Simulation summary

When a Co-on-Al substitution (Co_{Al}) in 2H-aluminum nitride (charge 0, spin 2, about Cs symmetry, nucleus: Al with 4 N at 1.88 to 1.90 Å, 3.09 Å from the atom with the most spin) is calculated with r²SCAN on HSE06 geometries, the ²⁷Al quadrupolar coupling constant is 1.81 MHz and the net spin within the atom's Voronoi cell is 0.008 electrons.
We ran PBEsol on HSE06 geometries on a Ga–Y defect pair (Ga_{Al}–Y_{Al}) in α-aluminum oxide (charge +1, spin 1/2, about C1 symmetry, nucleus: Al with 6 O at 1.84 to 1.98 Å, 1.87 Å from the atom with the most spin) and found that its ²⁷Al quadrupolar coupling constant is -2.78 MHz and its net spin within the atom's Voronoi cell is -0.004 electrons.